Simulation summary

Q: What does PBEsol (partly with r2SCAN force constants) + T-matrix and Boltzmann transport give for Ga-site Ti (TiGa) in GaAs (gallium arsenide) (charge state -1, 2 unpaired electrons, free-carrier scattering neglected, defect concentration 1 × 10²⁰ cm⁻³, T = 300 K, RTA) (remark: the same calculation in r2SCAN missed its lab check on dopants that give free carriers; the defect's scattering is probably a little low; leaves out scattering by the defect's spin or reorientation; from a small supercell, whose images affect the defect strongly; the force constants are rough; sensitive to a small gap between the defect's levels)?
A: The frequency up to which the spectral thermal conductivity integrates to 50% of κ_lat is 1.4 THz and the phonon mean free path Λ corresponding to a normalized cumulative thermal conductivity of 50% is 130 nm.

Q: What does r2SCAN + T-matrix and Boltzmann transport give for Sb-site O (OSb) in GaSb (gallium antimonide) (BTE-RTA, T = 300 K, off-centre O with q = -1, n_def = 1 × 10^20 cm^-3, phonon–electron scattering omitted) (remark: this method missed its lab check on dopants that give free carriers; the defect's scattering is probably a little low)?
A: The frequency up to which the spectral thermal conductivity integrates to 50% of κ_lat is 0.91 THz and the phonon mean free path Λ corresponding to a normalized cumulative thermal conductivity of 50% is 280 nm.

Task: estimate the PBEsol (partly with r2SCAN force constants) + T-matrix and Boltzmann transport result for B in an interstitial position (B_{i}) in rhombohedral ZnInGaO4 (indium gallium zinc oxide) [R3m] (modeled as ordered, q = +3 defects at 1E20/cm³, 300 K, single-mode relaxation-time approximation, no phonon scattering by electrons or holes) (remark: the same calculation in r2SCAN missed its lab check on dopants that give free carriers; the defect's scattering is probably a little low; the real, disordered material conducts heat much less well).
Answer: frequency up to which the spectral thermal conductivity integrates to 50% of κ_lat 1.2 THz and phonon mean free path Λ corresponding to a normalized cumulative thermal conductivity of 50% 230 nm

Task: estimate the PBEsol (partly with r2SCAN force constants) + T-matrix and Boltzmann transport result for C-site In (InC) in 3C-silicon carbide [F-43m] (charge state +1, 2 unpaired electrons, free-carrier scattering neglected, defect concentration 1 × 10²⁰ cm⁻³, T = 300 K, RTA) (remark: the same calculation in r2SCAN missed its lab check on dopants that give free carriers; the defect's scattering is probably a little low; leaves out scattering by the defect's spin or reorientation; may not be converged in the phonon mesh; rough, as its electronic state depends on the k-points).
Answer: frequency up to which the spectral thermal conductivity integrates to 50% of κ_lat 3.6 THz and phonon mean free path Λ corresponding to a normalized cumulative thermal conductivity of 50% 240 nm